Simulation summary

wurtzite GaN [P63mc], Li on Ga's site next to Sc on Ga's site, charge -2, Cs symmetry, local vibrational mode: the 7th highest of 9, in a phonon gap by DFT (r2SCAN) => angle of the motion from the c axis (for the defect's Li) 38 degrees